Crystal, Space group, System, Theory, Remark, Result
RuNiGe2, P21, at 8 GPa, PBE, -, longest Ru–neighbour distance in the first coordination sphere 2.996 Å; relative change in volume ΔV/V_0 -4.385 %
orthorhombic RuCo₇, No. 38, +1% strain applied along the [010] axis, PBE, -, longest Ru–neighbour distance in the first coordination sphere 2.566 Å; mean transverse strain ε_trans -0.212 %
Ru2SnSeS2, Pc, -1% biaxial strain in the (010) plane, PBE, -, longest Ru–neighbour distance in the first coordination sphere 2.778 Å; out-of-plane strain normal to (010) 0.528 %
orthorhombic RuNi₃Si₈, No. 65, under biaxial strain of -0.5% in the (001) plane, PBEsol, -, longest Ru–neighbour distance in the first coordination sphere 2.390 Å; out-of-plane strain normal to (001) 0.490 %
monoclinic RuCo₂Cu, No. 12, +3.6% strain applied along the [010] axis, PBEsol, not the ground state, longest Ru–neighbour distance in the first coordination sphere 2.620 Å; mean transverse strain ε_trans -1.255 %
orthorhombic SrPbRu₂O₆, No. 38, under biaxial strain of +1.6% in the (001) plane, PBEsol, -, longest Ru–neighbour distance in the first coordination sphere 2.053 Å; out-of-plane strain normal to (001) -1.688 %
orthorhombic WRu₃O₈, No. 47, under biaxial strain of +1% in the (001) plane, r²SCAN, -, longest Ru–neighbour distance in the first coordination sphere 2.044 Å; out-of-plane strain normal to (001) -0.518 %
orthorhombic RuAsP, No. 31, -2.25% strain applied along the [001] axis, PBE, -, longest Ru–neighbour distance in the first coordination sphere 2.515 Å
orthorhombic TiTaNb₅Ru₇, No. 38, +1% strain applied along the [100] axis, PBE, -, longest Ru–neighbour distance in the first coordination sphere 3.113 Å; mean transverse strain ε_trans -0.318 %
orthorhombic RuV₂WO₁₀, No. 31, under biaxial strain of +2% in the (001) plane, r²SCAN, -, longest Ru–neighbour distance in the first coordination sphere 1.838 Å; out-of-plane strain normal to (001) -2.516 %
orthorhombic RuNbO₄, No. 65, -, PBEsol, -, longest Ru–neighbour distance in the first coordination sphere 2.007 Å
RuVO4, P21/c, -1% biaxial strain in the (001) plane, PBEsol, -, longest Ru–neighbour distance in the first coordination sphere 1.994 Å; out-of-plane strain normal to (001) 0.939 %
hexagonal Ru₆Ge₂Si, No. 174, under biaxial strain of +1% in the (0001) plane, PBEsol, doubtful, longest Ru–neighbour distance in the first coordination sphere 2.997 Å
monoclinic Ru₅GeSi₂, No. 10, under biaxial strain of -1% in the (100) plane, PBE, -, longest Ru–neighbour distance in the first coordination sphere 2.991 Å; out-of-plane strain normal to (100) 1.327 %
orthorhombic BaSrRu₂O₆, No. 38, -, PBEsol, -, longest Ru–neighbour distance in the first coordination sphere 2.044 Å
TiSi2-type RuAl₂, -, +1% strain applied along the [100] axis, r²SCAN, -, longest Ru–neighbour distance in the first coordination sphere 2.740 Å; mean transverse strain ε_trans -0.194 %